First-principles data

According to DD-PBE0 on HSE06 geometries, the (v<sub>N</sub>–C<sub>Si</sub>) defect complex in beta-silicon nitride (charge -2, spin 1/2, on the N site with 3 Si at a mean 1.74 Å, about C1 symmetry, nucleus: C with 2 N at 1.45 to 1.47 Å and 1 Si at 1.97 Å, part of the defect and with the most spin) has an isotropic ¹³C hyperfine coupling a of 200 MHz, an axial ¹³C hyperfine coupling b (A∥ = a + 2b) of 73.6 MHz and a net spin on the atom (in its Voronoi cell) of 0.696 electrons.
According to HSE06, a-InGaZnO<sub>4</sub>:H_i (mean over 10 sites with 1 In + 1 Zn around the site) (remark: a learned potential made the glass; not checked against measurements; in r2SCAN it would probably ionise first at some sites) has a lowest single-hop barrier (charge -1, H moves among the metals) of 0.89 eV.